r²SCAN gives the NiPdSi (11-21) surface in P-62m, hexagonal (remark: on the NiSi side of (11−21), C nearest to Ni, O to Si) a dissociative adsorption barrier of gas-phase CO2 (r2SCAN) of 0.353 eV.

r²SCAN predicts that the delta-dinickel silicide (210) surface (remark: on (210), C nearest to Ni, O to Si) has a dissociative adsorption barrier of gas-phase CO2 (r2SCAN) of 0.596 eV.